Computed values

compound  space group  theory  remark  E_mix (ref. Y₃LuB₄ and Y₃LuGa₄, both Cm) [meV per atom]
Y3LuGa2B2  Cm  DFT-HSE06  doubtful: the cell and its end members may not have kept one structure  197.3
Y3LuGa3B  Cm  LAK  doubtful: it includes the strain energy of another functional's geometry  140.6
B₃GaLuY₃  Cm  MACE-MPA-0 (machine-learned potential)  doubtful: the cell and its end members may not have kept one structure  204.4